First-principles data

Calculations on ordered Mg$_{0.5}$Zn$_{0.5}$Hf$_{2}$ (No. 123) with HSEsol yield an average DOS within approximately ±0.2 eV of the Fermi level of 0.579 states/eV per atom.

Calculations on the (101) surface of Mg$_{5}$Zn$_{4}$Al$_{4}$ (No. 87) (3.8 Å film) with r²SCAN (remark: doubtful) yield an average DOS within approximately ±0.2 eV of the Fermi level of 0.481 states/eV per atom.

Calculations on the (110) surface of MgScZr$_{2}$ (No. 99) (6.7 Å film) with HSE03 yield an average DOS within approximately ±0.2 eV of the Fermi level of 1.126 states/eV per atom.

Calculations on a film, in (100) orientation, of CuZn$_{2}$Al (about 9 Å thick (on the ordered crystal's own axes)) with LDA (remark: doubtful) yield an average DOS within approximately ±0.2 eV of the Fermi level of 0.299 states/eV per atom.

With GGA-PBEsol, we obtain for Ti2NbGe6 (C222) an average DOS within approximately ±0.2 eV of the Fermi level of 0.349 states/eV per atom, a G$_{H}$ of 108.7 GPa, a Hill-averaged Young's modulus of 258.6 GPa, a polycrystalline Poisson's ratio ν (Hill average) of 0.190, a polycrystalline longitudinal elastic wave velocity v$_{l}$ of 6.197 km s⁻¹ and a transverse elastic wave velocity in the polycrystal of 3.836 km s⁻¹.

With GGA-PBEsol, we obtain for the (100) surface of tetragonal Sr$_{2}$FeReO$_{6}$ (11.0 Å film) (remark: doubtful) an average DOS within approximately ±0.2 eV of the Fermi level of 0.278 states/eV per atom, a spin polarisation in the vicinity of the Fermi level of -96.92 % and a largest on-site spin moment of 3.264 μ_B.

With GGA-PBEsol, we obtain for TaWMo$_{4}$ (No. 65) an average DOS within approximately ±0.2 eV of the Fermi level of 0.489 states/eV per atom, a G$_{H}$ of 125.2 GPa, a Hill-averaged Young's modulus of 326.6 GPa, a polycrystalline Poisson's ratio ν (Hill average) of 0.304, a polycrystalline longitudinal elastic wave velocity v$_{l}$ of 5.814 km s⁻¹ and a transverse elastic wave velocity in the polycrystal of 3.084 km s⁻¹.

Calculations on the (100) surface of Mg4Sn3 (Immm) (8.1 Å film) with r²SCAN yield an average DOS within approximately ±0.2 eV of the Fermi level of 0.431 states/eV per atom.

Calculations on the (10-11) surface of VCo6Ge6 (P6/mmm) (11.2 Å film) with r²SCAN yield an average DOS within approximately ±0.2 eV of the Fermi level of 0.712 states/eV per atom, a spin polarisation in the vicinity of the Fermi level of -29.15 % and a largest on-site spin moment of 2.090 μ_B.

With r2SCAN+D3(BJ)-ATM, we obtain for the (100) surface of Mg$_{4}$PtCu (No. 97) (12.8 Å film) (remark: doubtful) an average DOS within approximately ±0.2 eV of the Fermi level of 0.335 states/eV per atom.

Calculations on the (10-10) surface of PdRuF6 (R-3) (4.3 Å film) with r²SCAN yield an average DOS within approximately ±0.2 eV of the Fermi level of 0.289 states/eV per atom, a spin polarisation in the vicinity of the Fermi level of -4.89 % and a largest on-site spin moment of 1.646 μ_B.

With GGA-PBEsol, we obtain for the (001) surface of Ag$_{2}$Cu$_{3}$Al$_{2}$ (No. 12) (13.8 Å film) an average DOS within approximately ±0.2 eV of the Fermi level of 0.293 states/eV per atom.

Calculations on the (010) surface of Sr$_{2}$ZnGa$_{2}$ (No. 12) (7.1 Å film) with HSE12 yield an average DOS within approximately ±0.2 eV of the Fermi level of 0.450 states/eV per atom.

With vdW-DF3-opt2, we obtain for the (11-20) surface of LaYZn2In2 (P-3m1) (7.0 Å film) an average DOS within approximately ±0.2 eV of the Fermi level of 1.052 states/eV per atom.

With GGA-PBEsol, we obtain for a film, in (100) orientation, of Pt$_{4}$Ni$_{4}$Ga (about 8 Å thick (on the ordered crystal's own axes)) an average DOS within approximately ±0.2 eV of the Fermi level of 1.385 states/eV per atom, a spin polarisation in the vicinity of the Fermi level of -44.58 % and a largest on-site spin moment of 0.601 μ_B.

Calculations on the (11$\bar{2}$0) surface of Cu$_{3}$Sn (No. 194) (11.0 Å film) with HSE yield an average DOS within approximately ±0.2 eV of the Fermi level of 0.308 states/eV per atom.

With HSE, we obtain for the (001) surface of Ti$_{2}$Pt$_{3}$ (No. 63) (6.9 Å film) an average DOS within approximately ±0.2 eV of the Fermi level of 0.452 states/eV per atom.

Calculations on a film, in (001) orientation, of MoIrAl (about 11 Å thick ({10-10} on the underlying hexagonal axes), with Cu for the outermost Al) with HISS yield an average DOS within approximately ±0.2 eV of the Fermi level of 0.547 states/eV per atom.

Calculations on InSn2 (I4/mmm) with r2SCAN+rVV10+SOC yield an average DOS within approximately ±0.2 eV of the Fermi level of 0.491 states/eV per atom.

With HSEsol, we obtain for the (10-10) surface of Mg2Tl (P-62m) (7.0 Å film) (remark: doubtful) an average DOS within approximately ±0.2 eV of the Fermi level of 0.219 states/eV per atom.

With r²SCAN, we obtain for the (010) surface of Sc3Co2Si4 (C2/m) (3.9 Å film) an average DOS within approximately ±0.2 eV of the Fermi level of 0.724 states/eV per atom.

With HSE, we obtain for the (101) surface of Ta$_{4}$VMn$_{5}$ (No. 123) (5.9 Å film) an average DOS within approximately ±0.2 eV of the Fermi level of 0.304 states/eV per atom.

Calculations on the (010) surface of NiIn2 (Fddd) (7.0 Å film) with GGA-PBEsol yield an average DOS within approximately ±0.2 eV of the Fermi level of 0.576 states/eV per atom.

With GGA-PBEsol, we obtain for the (101) surface of HfTa$_{4}$Nb$_{5}$ (No. 123) (9.7 Å film) an average DOS within approximately ±0.2 eV of the Fermi level of 1.192 states/eV per atom.

Calculations on the (10-10) surface of Sc6MoAs2 (P-62m) (18.8 Å film) with WC yield an average DOS within approximately ±0.2 eV of the Fermi level of 0.778 states/eV per atom.

Calculations on the (11-20) surface of Ir2RhCo3 (P3m1) (6.6 Å film) with GGA-PBEsol yield an average DOS within approximately ±0.2 eV of the Fermi level of 1.304 states/eV per atom, a spin polarisation in the vicinity of the Fermi level of -25.81 % and a largest on-site spin moment of 1.904 μ_B.

Calculations on the (11$\bar{2}$0) surface of Ir$_{2}$Co$_{5}$ (No. 166) (6.5 Å film) with optB88-vdW yield an average DOS within approximately ±0.2 eV of the Fermi level of 1.411 states/eV per atom, a spin polarisation in the vicinity of the Fermi level of -30.75 % and a largest on-site spin moment of 1.811 μ_B.

Calculations on Mn2AuN (R-3m) with LDA yield an average DOS within approximately ±0.2 eV of the Fermi level of 0.548 states/eV per atom, an average band velocity magnitude at E$_{F}$ of 2.860 10⁵ m/s, a spin polarisation in the vicinity of the Fermi level of -50.55 % and a largest on-site spin moment of 2.137 μ_B.

Calculations on TiW (No. 67) with LDA yield an average DOS within approximately ±0.2 eV of the Fermi level of 1.379 states/eV per atom and an average band velocity magnitude at E$_{F}$ of 2.973 10⁵ m/s.

Calculations on a film, in (11$\bar{2}$0) orientation, of SrAu$_{2}$Ga$_{2}$Sn (about 9 Å thick) with r²SCAN yield an average DOS within approximately ±0.2 eV of the Fermi level of 0.417 states/eV per atom.

Calculations on the (001) surface of MgTi4N5 (Immm) (7.5 Å film) with r²SCAN yield an average DOS within approximately ±0.2 eV of the Fermi level of 0.590 states/eV per atom.

Calculations on BaSr$_{2}$In$_{3}$ (No. 123) with GGA-PBEsol yield an average DOS within approximately ±0.2 eV of the Fermi level of 0.659 states/eV per atom, a G$_{H}$ of 16.40 GPa, a Hill-averaged Young's modulus of 41.59 GPa, an elastic tensor component C$_{11}$ of 38.19 GPa, an elastic tensor component C$_{12}$ of 26.26 GPa and an elastic tensor component C$_{13}$ of 24.65 GPa.